Ti$_{2}$Ru$_{7}$ in Fmmm; CHGNet 0.3.0 (machine-learned potential); cell volume per atom 15 Å^3/atom
InGa$_{4}$NAs$_{4}$ in R3m; HSE06; cell volume per atom 21 Å^3/atom
ZnHF in Pmn21; PBEsol; cell volume per atom 10 Å^3/atom
LuIn$_{2}$ in P6/mmm; PBEsol; cell volume per atom 23 Å^3/atom
RbAlP in C2/m, -0.8% uniaxial strain along [010]; PET-OMAD-S (machine-learned potential); cell volume per atom 25 Å^3/atom
Zr$_{4}$Ti$_{4}$CuAg$_{3}$ in I4mm; r2SCAN; cell volume per atom 19 Å^3/atom
In$_{2}$SnSTe$_{2}$ in P3m1; PBEsol; cell volume per atom 27 Å^3/atom
Pb5ZnSTe5 in P3m1; HSE06; cell volume per atom 41 Å^3/atom